| formula | space group | system | method | remark | theoretical band gap [eV] |
|---|---|---|---|---|---|
| In$_{3}$AlSb$_{4}$ (indium aluminum antimonide) | P3m1 | - | DFT-HSE06 | - | 0.59 |
| Au2P3 | C2/m | +3% uniaxial strain along [001] | DFT-HSE06 | doubtful: so small a gap may close between the k-points | 0.07 |
| HfTa$_{3}$NbC$_{5}$ (hafnium tantalum niobium carbide) | I4mm | - | DFT-PBEsol | - | 0.00 |
| Sn$_{4}$PbGe$_{3}$ (tin lead germanide) | Pm | +1.5% shear, axes [010] and [001] | DFT-PBEsol | - | 0.00 |